Simulation summary

Compound; Symmetry; Case; Method; Remark; Energy of substitution [eV]
AlFe₂Mo; Fm3̄m; Pb_Mo, 1 of 8 replaced; r²SCAN; "not the ground state; doubtful: it includes the strain energy of another functional's geometry"; 1.7
YScCu2O2Se2; P4mm; La substituting for Y, 1 in 4; HSE06; -; 0.2
La₈As₃PS₄; R3̄m; Te_S (site 2 of 2), 1 of 8 replaced; HSE06; doubtful: it includes the strain energy of another functional's geometry; 1.4
magnesium germanium arsenide; I4̄2d; Si_Ge, 1 of 8 replaced; PET-MAD-S 1.6+D3(BJ) (machine-learned potential); -; -0.3
L1₂-ordered AgPt₃; -; Sr_Ag, 1 of 8 replaced; r²SCAN+SOC; -; -0.7
BaSc2O4; I41/amd; Lu substituting for Sc, 1 in 8; r²SCAN; -; -0.1
Al₁₀NiMo; R3̄; Mn_Ni, 1 of 4 replaced; HSE06; -; 1.3
Ir3Ca5O12; P-62m, #189; Ir-site Bi, 1 out of 6; PET-OMAD-S (machine-learned potential); -; -0.5
Ru2RhCo2Al5; P1; Ni substituting for Co (14-fold site), 1 in 6; GGA-PBEsol; -; -0.3
Cu₂Ti₃O; P4₁32; Ni_Cu, 1 of 8 replaced; HSE06; doubtful: it includes the strain energy of another functional's geometry; -0.4
HgNaPO₄; Cmcm; As_P, 1 of 4 replaced; HSE06; doubtful: it includes the strain energy of another functional's geometry; 4.2
D022 Pd₃Ta; -; Mn_Pd (site 1 of 2), 1 of 27 replaced; BEEF-vdW; doubtful: it includes the strain energy of another functional's geometry; 0.7
cobalt chromite; I4₁/amd; Ga_Co, 1 of 4 replaced; GGA-PBEsol; -; -1.1
PdY₂Ca; P4/mmm; Sc_Y, 1 of 16 replaced; GGA-PBEsol; -; 0.1
Pt₂Ir₇La₃; C2/m; Hf_La (16-fold site), 1 of 9 replaced; HSE06; doubtful: it includes the strain energy of another functional's geometry; 0.0
YPt2B; P3212; Ni substituting for Pt, 1 in 18; GGA-PBEsol; -; 1.0